First-principles data

| Crystal | Space group | Case | Theory | Density of states within about 0.2 eV of the Fermi level [states/eV per atom] |
|---|---|---|---|---|
| PbHg4S5 | I4/mmm | pressure: 1 GPa | DFT (PBEsol) | 0.315 |
| Zr2MnRh | Cmmm | - | WC | 0.454 |